First-principles data

According to r²SCAN, Sc5Rh6Al (Immm) has a hyperbolic window width of 0.00 eV and an absorptive part ε$_2$ of the interband dielectric function averaged from 800 to 2500 nm of 49.
At the r²SCAN level, La3NpO8 (Cmcm) shows an electric field gradient (EFG) V$_{zz}$ at neptunium nuclei of -10.5 ×10²¹ V/m² and an EFG asymmetry parameter η at the Np site of 0.30.
According to r2SCAN shifted to the HSE06 gap + spin-orbit coupling, Ba$_2$SrI$_6$ (No. 189) has an ordinary-ray index of refraction at a wavelength of 589 nm of 2.16 and a refractive index for 589 nm light polarised parallel to the c-axis of 2.12.
According to r²SCAN, K$_3$PrTb$_2$O$_6$ (No. 12) has an average volume per atom of 16.9 A^3/atom.
According to r²SCAN, Ba2Ti6O11N2 (Cm) has an elastic tensor component C$_{44}$ of 87.1 GPa, an elastic tensor component C$_{55}$ of 52.5 GPa, an elastic tensor component C$_{66}$ of 84.3 GPa, an elastic tensor component C$_{15}$ of 5.8 GPa, an elastic tensor component C$_{25}$ of 2.6 GPa and an elastic tensor component C$_{35}$ of 13.1 GPa.
According to r2SCAN+rVV10 shifted to the HSE06 gap, KPbCl$_3$ (No. 63) has a threshold energy for direct absorption of 1 per micrometer of 4.46 eV, a calculated onset–gap separation (E$_{onset}$ − E$_{gap}$) of 0.25 eV, a threshold energy for direct absorption of 10 per micrometer of 4.83 eV, an α$_{dir}$(589 nm) of 0.00 per μm and an ideal solar cell efficiency for a 0.5 μm thick absorber with direct absorption only of 0.0 %.
At the r2SCAN+U level, Sr$_3$Mn$_2$TaO$_9$ (No. 164) shows an E above hull of 0.0 meV per atom, a mass per unit volume of 6.45 g/cm³ and an E$_{form}$ (SOC) of -2.911 eV/atom.
According to r²SCAN, ordered TiIn$_{0.75}$Al$_{0.25}$ (No. 123) has an elastic tensor component C$_{11}$ of 202 GPa, an elastic tensor component C$_{12}$ of 47.6 GPa, an elastic tensor component C$_{13}$ of 65.6 GPa, an elastic tensor component C$_{33}$ of 160 GPa, an elastic tensor component C$_{44}$ of 84.0 GPa and an elastic tensor component C$_{66}$ of 40.0 GPa.
At the r2SCAN+rVV10 level, Sc3SeBr4Cl3 (P3m1) shows an electric field gradient (EFG) V$_{zz}$ at scandium nuclei of 0.60 ×10²¹ V/m², an EFG asymmetry parameter η at the Sc site of 0.12, a Sc quadrupolar coupling constant C$_Q$ (absolute value) of 3.21 MHz, a highest ν$_{NQR}$(Sc) of 0.686 MHz, an electric field gradient (EFG) V$_{zz}$ at selenium nuclei of 0.24 ×10²¹ V/m² and an EFG asymmetry parameter η at the Se site of 0.00.
At the r²SCAN level, WMo2Al8 (C2/m) shows an average volume per atom of 14.9 A^3/atom.
At the r²SCAN level, KCuUS$_4$ (No. 2) shows a shortest S–S distance of 2.16 Å, a NN Cu–S separation of 2.21 Å, a NN U–S separation of 2.54 Å and a NN K–S separation of 3.06 Å.
At the r²SCAN level, K$_4$SnO$_4$ (No. 2) shows a mean Bader charge on potassium atoms of 0.83 e, a mean Bader charge on tin atoms of 2.23 e and a mean Bader charge on oxygen atoms of -1.38 e.
According to r²SCAN, La$_2$Au$_3$Al$_4$Ge (No. 115) has a ρ × λ (worst axis) of 35.1 ×10⁻¹⁶ Ω m².
At the r²SCAN level, Pd$_6$BiSe (No. 166) shows a 4d-projected local density of states at the Fermi level per eV per palladium atom of 0.49, a 6s-projected local density of states at the Fermi level per eV per bismuth atom of 0.18, a 6p-projected local density of states at the Fermi level per eV per bismuth atom of 0.36 and a 4p-projected local density of states at the Fermi level per eV per selenium atom of 0.52.
According to r²SCAN, TiAs2 (Pnma) has an interband contribution to ε$_2$ at 3 eV of 29 and an interband contribution to ε$_2$ at 5 eV of 12.
At the r²SCAN level, La$_2$Rh$_5$Ga$_2$Sn (No. 127) shows a calculated electronic band gap of 0.00 eV.